| Compound | Symmetry | System | Method | Remark | Result |
|---|---|---|---|---|---|
| monoclinic SiSSe | P2$_{1}$/c | ultrathin sheet, 1-layer slab | PET-OMAD-S+D3(BJ) (machine-learned potential) | - | cleavage energy 0.37 J/m² |
| HfZrMoZn | P4mm | (110) surface, 9.5 Å film | HSE12+SOC | - | density of states within about 0.2 eV of the Fermi level 0.624 states/eV per atom |
| CaTl2Br4 | C2/m | (100) surface, 6.1 Å film | HISS | doubtful: it includes the strain energy of another functional's geometry | surface energy 0.08 J/m² |
| hexagonal ScTi$_{3}$In$_{3}$(10$\bar{1}$1) surface | P6$_{3}$/m | 7.8-Å-thick slab | r2SCAN+D3(BJ)-ATM | doubtful: it includes the strain energy of another functional's geometry | surface energy 1.64 J/m² |